At the DFT-r2SCAN level, cubic K3LiBr4 (Pm-3m) (remark: doubtful: the cell and its end members may not have kept one structure) shows an energy of mixing ΔE_mix (reference states: LiBr and KBr, both in space group Fm-3m) of 82.72 meV per atom.